First-principles data

When polar orthorhombic (Pca21) HfO2 with La on 6.25% of the cation sites, Ce on 3.12% of the cation sites and compensating vacancies on 1.56% of the O sites (stress-free, one quasi-random Hf29La2CeO63 cell, uniform polarization reversal with the polar and spacer layers swapping roles) is calculated with r2SCAN+rVV10 (remark: this method missed its lab check; another path to the same state is lower; real films switch at far lower fields), the intrinsic coercive field for forward switching, from the steepest slope of the energy path is 14.8 MV/cm and the intrinsic coercive field from the maximum slope of the switching path, backward is 12.3 MV/cm.
When the gas-phase reaction e + Ru(C₄H₆)(CO) → CO⁺ + Ru(C₄H₆) + 2e (ligand: butadiene) is calculated with CCSD(T)//ωB97X-D3(BJ) (remark: not checked against measurements; some of this molecule's thresholds have a large triples correction), the thermochemical onset at 0 K is 16.22 eV.
When TiBr₄ on the Si/Ti-terminated C54 TiSi₂(131) surface (a < b < c setting) is calculated with r2SCAN+rVV10//rev-vdW-DF2 (remark: the same calculation in rev-vdW-DF2 missed its lab check; some starts fell apart, so it may be short-lived), the Ead (negative = bound) is -3.77 eV and the formation energy (reference species: Ti(s), HBr(g), H₂(g)) is -8.94 eV.
When the electron-attachment-induced fragmentation of vapor-phase CFClBr₂ into CFBr₂⁻ and neutral Cl is calculated with ωB97M-V//ωB97X-D3(BJ) (remark: not checked against measurements), the thermochemical onset at 0 K is 0.89 eV.
When the reaction C4H9S* + NH3 → BuSH + NH2* at a full inhibitor layer of butanethiol (bound by BuSH → C4H9S* + ½ H2; 5.7 per nm²) on Ru (0001), bare (1.57 nm² supercell, gas pressure 10 Pa) is calculated with transition-state theory on optB88-vdW//r2SCAN+rVV10 (remark: r2SCAN+rVV10 missed its lab check on layers' densities and losses; a higher saddle may lie on the way; includes a rearrangement of the surface; the loss may only thin the layer), the log10 of the net turnover frequency in s⁻¹ at 150 °C, neglecting competing reactions is -14.4, the log10 of the net turnover frequency in s⁻¹ at 250 °C, neglecting competing reactions is -11.2, the log10 of the net turnover frequency in s⁻¹ at 350 °C, neglecting competing reactions is -9.2 and the log10 of the net turnover frequency in s⁻¹ at 450 °C, neglecting competing reactions is -7.8.
We ran PBE0-D3(BJ)//ωB97X-D3(BJ) on the electron-attachment-induced fragmentation of vapor-phase CaCl₂ into CaCl⁻ and neutral Cl (remark: not checked against measurements) and found that its thermochemical onset at 0 K is 3.71 eV.
We ran PBEsol on r2SCAN geometries on aluminum interstitial in hydrogenated SiCN glass, 39 at.% hydrogen (charge state +3, EF at midgap, averaged over the lowest-energy site of each cell) (remark: not checked against measurements; the glass is a bond-switching model; the glass settled further in some cells) and found that its E_sol vs. bulk Al is 4.49 eV and its solution energy relative to an isolated Al atom is 0.68 eV.
When an ordered monolayer of the silanetriol C10H7F17O3Si (O-H* + R-Si(OH)3 → O-Si(OH)2R* + H2O, R = 1H,1H,2H,2H-perfluorodecyl) on β-Si₃N₄(0001) terminated with 6.0 OH nm⁻² and 6.0 NH nm⁻² (molecules packed at 2 per nm², 1 to a cell) is calculated with rev-vdW-DF2 (remark: this kind of calculation missed its lab check; such changes were mostly too negative; the silanes aren't cross-linked), the work function shift ΔΦ on coating (vacuum-level step, excluding band bending) is -1.11 eV.